We ran HSE on Na1 O1 Rb1(101) (P4/nmm, no. 129) (outermost layer Rb, subsurface Na, from the bulk band edges) and found that its valence band maximum below the vacuum level is 2.52 eV.

We ran HSE on the (001) surface plane of niobium tetrabromide (NbBr4) (C2/m, no. 12) (outermost layer 2 Br, subsurface Br, from the bulk band edges) and found that its valence band maximum below the vacuum level is 6.91 eV.

We ran HSE on La5 N1 O2 S4(201) (C2/m, no. 12) (outermost layer S, subsurface O, from the bulk band edges) and found that its valence band maximum below the vacuum level is 5.39 eV.

We ran HSE on the (110) surface of C8H24Cl4N2Pb (Cmc21) (ending in half a plane of H over H (out of 3 H), H (out of H2Cl), C, C (out of CCl), half a plane of H, H, half a plane of H, half a plane of H, C, Cl (out of CCl), C, H, HCl (out of H2Cl), 2 H (out of 3 H), half a plane of H and Pb, from the bulk band edges) and found that its valence band maximum below the vacuum level is 6.10 eV.

When Se2 Te1 Zn3(33-1) (Cc, no. 9) (outermost layer Zn2TeSe2, subsurface Zn, from the bulk band edges) is calculated with HSE, the valence band maximum below the vacuum level is 5.95 eV.

We ran r²SCAN on ordered Hf0.5Zr0.5O2(111) (P4/nbm, no. 125) (outermost layer O, subsurface 2 O, from the bulk band edges) and found that its valence band maximum below the vacuum level is 7.56 eV.

We ran r²SCAN on the (110) surface of NaH (Fm-3m) (ending in NaH over NaH, from the bulk band edges) and found that its valence band maximum below the vacuum level is 4.68 eV.

When C2 Cs1 O2(001) (C2/m, no. 12) (outermost layer Cs, subsurface 2 O, from the bulk band edges) is calculated with r²SCAN, the valence band maximum below the vacuum level is 3.86 eV.

When Ba1 In1 Nb1 O5(110) (C2/c, no. 15) (outermost layer O, subsurface Ba, from the bulk band edges) is calculated with r²SCAN, the valence band maximum below the vacuum level is 5.53 eV.

We ran HSE on the (100) surface of Mg2Cd3Se5 (I-4m2) (ending in Mg2Cd3Se5 over Mg2Cd3Se5, from the bulk band edges) and found that its valence band maximum below the vacuum level is 6.51 eV.

We ran HSE on the (101) surface plane of gadolinium vanadate (GdVO4) (I41/amd, no. 141) (outermost layer Gd, subsurface 2 O, from the bulk band edges) and found that its valence band maximum below the vacuum level is 6.62 eV.

When Li2 Se3 Sn1(11-1) (Cc, no. 9) (outermost layer a half-occupied layer of Se, subsurface Sn, from the bulk band edges) is calculated with HSE, the valence band maximum below the vacuum level is 7.16 eV.

We ran r²SCAN on Bi2 Ca1 Mn2(10-1) (P21/m, no. 11) (outermost layer Bi, subsurface Mn, from the bulk band edges) and found that its valence band maximum below the vacuum level is 3.71 eV.

We ran r²SCAN on the (001) surface plane of calcium pyroborate (Ca2B2O5) (P21/c, no. 14) (outermost layer O, subsurface Ca, from the bulk band edges) and found that its valence band maximum below the vacuum level is 6.31 eV.

We ran HSE on Bi1 O6 Ru2(10-12) (P-31m, no. 162) (outermost layer O, subsurface Ru, from the bulk band edges) and found that its valence band maximum below the vacuum level is 6.37 eV.

When the (001) surface of Ti2Ni2GaSb (I-42d) (ending in 2 Ni over Ti, from the bulk band edges) is calculated with HSE, the valence band maximum below the vacuum level is 4.48 eV.

When the (010) surface plane of strontium hafnate (SrHfO3) (Cmcm, no. 63) (outermost layer O, subsurface Hf2O2, from the bulk band edges) is calculated with HSE, the valence band maximum below the vacuum level is 6.56 eV.

We ran HSE on Mg1 Ni2 O4(110) (I41/a, no. 88) (outermost layer Mg, subsurface O, from the bulk band edges) and found that its valence band maximum below the vacuum level is 5.45 eV.

We ran r²SCAN on F6 Sr2 Zn1(010) (Cmce, no. 64) (outermost layer F, subsurface Zn, from the bulk band edges) and found that its valence band maximum below the vacuum level is 7.08 eV.

When Cd1 Mg1 S4 Zn2(110) (I-42m, no. 121) (outermost layer Zn2S2, subsurface MgCdS2, from the bulk band edges) is calculated with r²SCAN, the valence band maximum below the vacuum level is 6.68 eV.

When Ag1 In1 Se1 Te1(11-1) (Cc, no. 9) (outermost layer Te, subsurface In, Te and In, from the bulk band edges) is calculated with r2SCAN+rVV10, the valence band maximum below the vacuum level is 5.28 eV.

We ran r²SCAN on Na3 O3 Sb1(310) (I-43m, no. 217) (outermost layer Na (out of NaO), subsurface O (out of NaO), Sb, Na (out of NaSb), a half-occupied layer of Na2O2, O, Na (out of NaO), Na (out of NaO), O (out of NaO), O (out of NaO) and O, from the bulk band edges) and found that its valence band maximum below the vacuum level is 4.28 eV.

When the (110) surface of AgSiF5 (C2/c) (ending in F over F, from the bulk band edges) is calculated with HSE, the valence band maximum below the vacuum level is 9.87 eV.

We ran r2SCAN+rVV10 on the (01-13) surface of MgBr2 (P-3m1) (ending in Br over Mg, from the bulk band edges) and found that its valence band maximum below the vacuum level is 7.30 eV.

We ran HSE on Mg3 Se1 Te2(010) (Cc, no. 9) (outermost layer Mg, subsurface MgTeSe, from the bulk band edges) and found that its valence band maximum below the vacuum level is 6.28 eV.

We ran r²SCAN on Hf1 Pt4 Sb4 Ti2(001) (I-42m, no. 121) (outermost layer a half-occupied layer of Pt, subsurface HfSb2, from the bulk band edges) and found that its valence band maximum below the vacuum level is 4.94 eV.

We ran r²SCAN on Ga2 Se1 Si1(101) (I-42d, no. 122) (outermost layer a half-occupied layer of Ga, subsurface Se, from the bulk band edges) and found that its valence band maximum below the vacuum level is 4.98 eV.

We ran r²SCAN on C1 Cu1 O5 Sr2(101) (I4/m, no. 87) (outermost layer O, subsurface 2 Sr, O and O3C, from the bulk band edges) and found that its valence band maximum below the vacuum level is 3.39 eV.

We ran r2SCAN+rVV10 on ordered AlSb0.5P0.5(001) (I-42d, no. 122) (outermost layer a half-occupied layer of Al, subsurface SbP, from the bulk band edges) and found that its valence band maximum below the vacuum level is 5.71 eV.

When As1 Bi3 Te3(101) (P21/m, no. 11) (outermost layer Bi, subsurface AsTe3, from the bulk band edges) is calculated with HSE, the valence band maximum below the vacuum level is 4.82 eV.

We ran r²SCAN on ReO3-type scandium fluoride(110) (outermost layer a half-occupied layer of F, subsurface ScF, from the bulk band edges) and found that its valence band maximum below the vacuum level is 11.92 eV.

When Cu1 Ga1 Se1 Te1(010) (Cc, no. 9) (outermost layer Cu, subsurface GaTeSe, from the bulk band edges) is calculated with HSE, the valence band maximum below the vacuum level is 5.37 eV.